DFT results

## interstitial H near the interface of Al2O3 on GaN(0001), 2.0 Å into the amorphous Al2O3 from interface 2, the N face, (000-1), of GaN against Al2O3, bonded to 1 O at charge +1, bonded to 2 Al at charge -1
TASK results
remark: one site in one model; its depth differs with its charge; the same calculation in HSE06 missed its lab check
transition level above valence band of GaN (+1/-1): 2.01 eV